- reaction CH3C(CH)C(CH)CH3* + O* → CH3C(C)C(CH)CH3* + OH* on the Ru(10-11) surface: rev-vdW-DF2 (remark: this method missed its lab check) energy barrier measured from the isolated adsorbed reactants 1.26 eV